a 5-layer stack of BN in Ab Ca Ac Ba Ab stacking (sites lettered from the bottom, anions in capitals) was studied in rev-vdW-DF2 (remark: not checked against measurements), where its interlayer spacing between layers 1 and 2 from the bottom (nearest atomic planes) equals 3.269 Å, its interlayer spacing between layers 2 and 3 from the bottom (nearest atomic planes) equals 3.275 Å, its interlayer spacing between layers 3 and 4 from the bottom (nearest atomic planes) equals 3.259 Å and its interlayer spacing between layers 4 and 5 from the bottom (nearest atomic planes) equals 3.285 Å. An In atom (bonded to 6 O; 2.89 Å from the defect) at interstitial H (charge +1; as a hydroxyl; nearest metals Ga at 2.4 Å, Zn at 2.5 Å, Zn at 2.6 Å, In at 2.9 Å and Zn at 2.9 Å) in amorphous InGaZnO4 quenched at 270 K/ps was studied in LAK on r2SCAN geometries (remark: such values missed their lab check, which had only other elements; a learned potential made the glass; includes a lasting rearrangement of the glass), where its ¹¹⁵In nuclear quadrupole coupling constant (C_Q) equals 247 MHz. Mo [Im-3m, cubic] (sheared along [-1-11] on (112) with all other stress components relaxed to a constant 2 GPa hydrostatic tension, stress and strain in excess of their hydrostatic values) was studied in r2SCAN (remark: not checked against measurements), where its theoretical strength in shear τth (first local maximum of the Cauchy stress) equals 16.2 GPa and its engineering shear strain γ at the ideal shear strength equals 17.5 %. the gas-phase ligand exchange Cu(dmap)2 + Si2H6 → CuH(dmap) + CH3N(CH3)CH2CH(CH3)OSiH2SiH3 (dmap: 1-dimethylamino-2-propoxide) was studied in transition-state theory with Eckart tunneling on PW6B95-D3(BJ)//ωB97X-D3(BJ) (remark: not checked against measurements), where its log10 of the high-pressure-limit rate constant (cm³ molecule⁻¹ s⁻¹) at 100 °C equals -17.2, its log10 of the high-pressure-limit rate constant (cm³ molecule⁻¹ s⁻¹) at 200 °C equals -16.8, its log10 of the high-pressure-limit rate constant (cm³ molecule⁻¹ s⁻¹) at 300 °C equals -16.5 and its log10 of the high-pressure-limit rate constant (cm³ molecule⁻¹ s⁻¹) at 400 °C equals -16.2.